Calculated properties

Compound  Symmetry  Method  Theoretical HISS band gap [eV]  Theoretical smallest vertical gap relative to the band gap E_g, both from HISS [eV]
Zn2GeSe4  I-4, no. 82  HISS  2.44  0.00